transition-state theory on rev-vdW-DF2//r2SCAN+rVV10 run on clean ruthenium (0001) surface, reaction [C4H7O]* + HfCp2Me2 → Me* + [C4H7O]Hf(C5H5)2Me* (HfCp2Me2 = bis(cyclopentadienyl)dimethylhafnium) at a full inhibitor layer of butanal (bound by butanal → C4H7O* + ½ H2; 3.8 per nm²), less one molecule per cell,, 1.57 nm² supercell, gas pressure 10 Pa (remark: not checked against measurements; from a constrained structure, not a true saddle; with estimated vibrations) finished: log10(k/s⁻¹) from the adsorbed state at 250 °C = 10.7
transition-state theory on ωB97M-V//r2SCAN+rVV10 run on a-HfO2 slab with 6.7 surface OH per nm², reaction O-H* + ZnEt2 → O-ZnEt* + C2H6 (ZnEt2 = diethylzinc) at a full inhibitor layer of (dimethylamino)trimethylsilane (bound by SiMe3(NMe2) + H* → SiC3H9* + C2H7N; 2.5 per nm²), 1.19 nm² supercell, gas pressure 10 Pa (remark: not checked against measurements; one patch of a glass that a learned potential made; with estimated vibrations) finished: Arrhenius activation energy Ea with the adsorbed state as initial state, T = 250 °C = 0.54 eV, log10(k/s⁻¹) from the adsorbed state at 250 °C = 5.8, log10(k_rev/s⁻¹) at 250 °C = -5.4, log10 of the reactive sticking coefficient at 250 °C = -5.7
RPBE//r2SCAN+rVV10 run on H/O/TiN(111) with a full O layer on the next-layer N sites and an H:O ratio of 1:3, H sitting on O, reaction O-H* + Hf(MeCp)2Me(OMe) → O-Hf(MeCp)2(OMe)* + CH4 (Hf(MeCp)2Me(OMe) = methoxo(methyl)bis(methylcyclopentadienyl)hafnium), slab cell with a surface area of 1.62 nm² (remark: not checked against measurements) finished: final-state energy with products adsorbed, relative to reactants at infinite separation = 0.16 eV, reaction energy from the separated reactants to the separated products = 0.07 eV, energy of desorption of the volatile product = -0.09 eV
transition-state theory on optB88-vdW//r2SCAN+rVV10 run on a-SiO2 slab with 4.1 surface OH per nm², reaction O-H* + Ru(EtCp)2 → O-Ru(EtCp)* + EtCpH (Ru(EtCp)2 = bis(ethylcyclopentadienyl)ruthenium) at a full inhibitor layer of trimethoxy(phenyl)silane (bound by SiPh(OMe)3 + H* → SiC8H11O2* + CH4O; 2.1 per nm²), less one molecule per cell,, 1.45 nm² supercell, gas pressure 10 Pa (remark: not checked against measurements; one patch of a glass that a learned potential made; the reference layer relaxed to a lower form; the slab has a lower form; with estimated vibrations) finished: log10 k in s⁻¹ for the product desorption step at 250 °C = 0.7
transition-state theory on rev-vdW-DF2//r2SCAN+rVV10 run on bare W(110), isopropoxodimethylaluminium adsorbed on a full inhibitor layer of butanethiol (bound by BuSH → C4H9S* + ½ H2; 6.1 per nm²), less one molecule per cell,, 1.48 nm² cell (remark: not checked against measurements; the reference layer relaxed to a lower form; with estimated vibrations) finished: lg(k_des/s⁻¹), molecular desorption, T = 150 °C = 12.9
transition-state theory on optB88-vdW//r2SCAN+rVV10 run on clean copper (111) surface, reaction Ru(dmpd)2 → Ru(dmpd)* + dmpd* (Ru(dmpd)2 = bis(2,4-dimethylpentadienyl)ruthenium) at a full inhibitor layer of butanethiol (bound by BuSH → C4H9S* + ½ H2; 6.1 per nm²), less one molecule per cell,, 1.48 nm² supercell, gas pressure 10 Pa (remark: not checked against measurements; a surface atom is drawn up, over an unknown barrier; from a constrained structure, not a true saddle; its electronic state is in doubt; with estimated vibrations) finished: log10(k/s⁻¹) from the adsorbed state at 250 °C = -31.2